Computed values

formula; experimental value; functional; remark; result
Ge(001) contacted by LaSi; -; r2SCAN with HSE06 band edges; -; "n-type SBH 0.387 eV; p-type SBH 0.266 eV"
Sb(0001)/monolayer GeS; -; r2SCAN+rVV10 with HSE06 band edges; this method failed a lab check: a barrier's change between two contacts, against spectra; "n-type SBH 1.14 eV; p-type SBH 1.26 eV"
BAs(110) contacted by Ru; -; r2SCAN with HSE06 band edges; "this method failed a lab check: a barrier's change between two contacts on one III–V crystal; this method failed a lab check: a barrier's change between two nitrides or other such compounds on Si or Ge"; "n-type SBH 1.26 eV; p-type SBH 0.497 eV"
In(101) on LiTaO3(10−10) (lithium niobate structure); -; r2SCAN+rVV10 with HSE06 band edges; -; n-type SBH 1.16 eV
Au(110)/monolayer PdSe2; -; r2SCAN+rVV10 with HSE06 band edges; this method failed a lab check: a barrier's change between two contacts, against spectra; "n-type SBH 0.826 eV; p-type SBH 1.42 eV"
BeS(110) contacted by AuSn4(110); -; r2SCAN+rVV10 with HSE06 band edges; this method failed a lab check: a barrier's change between two metals on one substrate; "n-type SBH 1.43 eV; p-type SBH 2.65 eV"
Al5C3N(0001) contacted by TaB2(10-11); -; r2SCAN+rVV10 with HSE06 band edges; this method failed a lab check: a barrier's change between two metals on one substrate; "n-type SBH 0.570 eV; p-type SBH 1.73 eV"
tetragonal HfO2(001) contacted by Pt(111), fit 3; Pt on HfO2: Schottky barrier for electrons = 3.3 eV (film, from band gap minus valence band offset, XPS), Schottky barrier for holes = 2.8 eV (film, valence band top relative to Pt Fermi level, XPS); r2SCAN+rVV10 with HSE06 band edges; this method failed a lab check: a barrier's change between two metals on one substrate; "n-type SBH 2.44 eV; p-type SBH 3.86 eV"
Fm-3m Ir(100) on Amm2 KNbO3(100), fit 2; -; r2SCAN+rVV10 with HSE06 band edges; this method failed a lab check: a barrier's change between two metals on one substrate; "n-type SBH 0.324 eV; p-type SBH 2.97 eV"
Os(0001)/monolayer TiS3; -; r2SCAN+rVV10 with HSE06 band edges; "the sheet didn't stay whole; this method failed a lab check: a barrier's change between two contacts, against spectra"; "n-type SBH 0.0763 eV; p-type SBH 1.04 eV"
Ti(0001)/monolayer GaTe; -; r2SCAN+rVV10 with HSE06 band edges; this method failed a lab check: a barrier's change between two contacts, against spectra; "n-type SBH 0.669 eV; p-type SBH 1.45 eV"
NbSe2/monolayer ZrSe3; -; r2SCAN+rVV10 with HSE06 band edges; this method failed a lab check: a barrier's change between two contacts, against spectra; "n-type SBH 0.996 eV; p-type SBH 0.228 eV"
a-Al0.5In0.5O0.91N0.39/GaN insulator-semiconductor interface; -; r2SCAN with hybrid band edges; "a learned potential made the glass; this method failed a lab check: barrier for electrons"; CBO (Al0.5In0.5O0.91N0.39 relative to GaN) -0.626 eV
CaMg2As2(10-11) contacted by Fe3C(110); -; r2SCAN+rVV10 with HSE06 band edges; this method failed a lab check: a barrier's change between two metals on one substrate; "n-type SBH 0.794 eV; p-type SBH 1.05 eV"
PbBr2(001) contacted by NbPd3(112); -; r2SCAN+rVV10 with HSE06 band edges; this method failed a lab check: a barrier's change between two metals on one substrate; "n-type SBH 0.686 eV; p-type SBH 2.83 eV"
Fd-3m LaRu2(110) on Fd-3m La2Zr2O7(110); -; r2SCAN+rVV10 with HSE06 band edges; this method failed a lab check: a barrier's change between two metals on one substrate; "n-type SBH 1.52 eV; p-type SBH 4.02 eV"
LaBO3(100) contacted by LuMg(100), fit 2; -; r2SCAN+rVV10 with HSE06 band edges; this method failed a lab check: a barrier's change between two metals on one substrate; "n-type SBH 1.63 eV; p-type SBH 5.11 eV"
BAs(001) contacted by Sb; -; r2SCAN with HSE06 band edges; "this method failed a lab check: a barrier's change between two contacts on one III–V crystal; this method failed a lab check: a barrier's change between two nitrides or other such compounds on Si or Ge"; "n-type SBH 1.63 eV; p-type SBH 0.134 eV"
Na3OCl(100) contacted by CoSi2(111); -; r2SCAN+rVV10 with HSE06 band edges; this method failed a lab check: a barrier's change between two metals on one substrate; "n-type SBH 0.767 eV; p-type SBH 2.89 eV"
NdN(100) contacted by Ta3Al2C(100); -; r2SCAN+rVV10 with HSE06 band edges; "this method failed a lab check: a barrier's change between two metals on one substrate; 4f levels left out"; "n-type SBH -0.452 eV; p-type SBH 0.947 eV"
amorphous La0.9Ca0.1O1.45 on 4H-SiC; -; r2SCAN with hybrid band edges; "a learned potential made the glass; this method failed a lab check: barrier for electrons"; CBO (La0.9Ca0.1O1.45 relative to 4H-SiC) -0.260 eV
In2Si2O7(110) contacted by Zr(0001); -; r2SCAN+rVV10 with HSE06 band edges; this method failed a lab check: a barrier's change between two metals on one substrate; "n-type SBH 0.0395 eV; p-type SBH 4.74 eV"
Ni(001)–tetragonal zirconia-structured HfO2(101) interface; Ni on HfO2: Schottky barrier for electrons = 3.4 eV (ALD film on (100) Si, internal photoemission); r2SCAN+rVV10 with HSE06 band edges; -; n-type SBH 2.45 eV
AuAl2(111)/monolayer ZrS3; -; r2SCAN+rVV10 with HSE06 band edges; "the sheet didn't stay whole; this method failed a lab check: a barrier's change between two contacts, against spectra"; "n-type SBH 0.339 eV; p-type SBH 1.68 eV"